## a-InGaZnO4 (low density, 5.53 g/cc), O atom (bonded to 2 In and 2 Zn at 1.91 to 2.49 Å), quenched sample no. 7, free of defects
DFT-r2SCAN results
remark: such values missed their lab check; a learned potential made the glass
NQCC C_Q for ¹⁷O: 2.98 MHz
quadrupolar asymmetry parameter η_Q: 0.31